Computed values

Crystal  Symmetry  Case  Theory  Remark  Surface energy per unit area [J m⁻²]
L12 AlFe3  Pm-3m  (111) surface, 6.2 Å film  GGA-PBE  doubtful: it includes the strain energy of another functional's geometry  2.07